bare Ir(111), ordered monolayer of the carboxylic acid C7H5F9O2 (R-COOH → RCOO* + ½ H2, R = 1H,1H,2H,2H-perfluorohexyl), 2.62 molecules per nm², 1 per cell / optB88-vdW on rev-vdW-DF2 geometries (remark: not checked against measurements; noisy by about 0.05 eV) / work function of the bare surface: 5.77 eV
a shorted capacitor of polar (Pca21) ZrO2 (001) between Ti-ended TiN(111) electrodes, 8 cation planes thick, rock-salt TiN strained to fit the film, abrupt single-domain model, polarization counted from cubic fluorite, with 1/2 O removed and 1/2 N added for each outermost cation at its top interface, polarized away from the top interface / LDA on r²SCAN+rVV10 geometries (remark: the same calculation in HSE06 missed its lab check; a band edge is near the Fermi level in r2SCAN+rVV10, so carriers may spill into the film; electrons in the film probably pin an interface's barrier) / electron barrier height for polarization directed away from the interface: 0.80 eV / n-type SBH (polarization into the interface): 0.23 eV / hole Schottky barrier height with polarization pointing away from the interface: 3.02 eV / hole SBH at the interface on the head side of the polarization vector: 3.59 eV